DFT results

Task: estimate the r2SCAN result for YFe4Ge2 (P42/mnm).
Answer: percent change of axes for 1 percent of volume (a) 0.46 and percent change of axes for 1 percent of volume (c) 0.09

Task: estimate the r2SCAN result for Ho3Ag4Sn4 (Immm).
Answer: percent change of axes for 1 percent of volume (a) 0.30, percent change of axes for 1 percent of volume (b) 0.36 and percent change of axes for 1 percent of volume (c) 0.34